Li2GaScO4 [I-4] | MACE-MPA-0 (machine-learned potential) | lowest zone-center optical phonon frequency (negative if imaginary) 201.4 cm-1
LaAuIn5 [P4/mmm] | SevenNet-l3i5 (machine-learned potential) | lowest zone-center optical phonon frequency (negative if imaginary) 34.83 cm-1
Ga6AsP2Sb3 [C2/m] | PET-OMAD-S (machine-learned potential) | lowest zone-center optical phonon frequency (negative if imaginary) 38.24 cm-1
MgCd2ZnS4 [R3m] | GGA-PBEsol | lowest zone-center optical phonon frequency (negative if imaginary) 35.42 cm-1 | average high-frequency dielectric constant 5.657 | n_avg (long-wavelength limit, mean over directions) 2.378
Li2In2S3Se [C2] | GGA-PBEsol | lowest zone-center optical phonon frequency (negative if imaginary) 74.24 cm-1 | average high-frequency dielectric constant 5.383 | n_avg (long-wavelength limit, mean over directions) 2.320
Cd6Zn2SSe7 [P3m1] | MACE-MPA-0 (machine-learned potential) | lowest zone-center optical phonon frequency (negative if imaginary) 17.26 cm-1
MgCr2SnO6 [R3] | GGA-PBEsol | lowest zone-center optical phonon frequency (negative if imaginary) 189.1 cm-1
TiTa2Mo3 [P4/mmm] | EAM (force field) | lowest zone-center optical phonon frequency (negative if imaginary) 83.52 cm-1
SnBi2Se2Te2 [R3m] | rVV10 | lowest zone-center optical phonon frequency (negative if imaginary) 30.21 cm-1
Hf3TaN3 [R3m], using the Hf3ZrN3 cell parameters | SevenNet-0 (machine-learned potential) | lowest zone-center optical phonon frequency (negative if imaginary) 48.94 cm-1
yuanjiangite (AuSn), uniaxially strained by +0.5% along [0001] | HSE12 | lowest zone-center optical phonon frequency (negative if imaginary) 53.12 cm-1
La3Bi6SbAs2 [C2/m] | PET-OMat-S (machine-learned potential) (remark: doubtful: it relaxed to a cell whose proportions differ from the given one's by over 8%) | lowest zone-center optical phonon frequency (negative if imaginary) 17.40 cm-1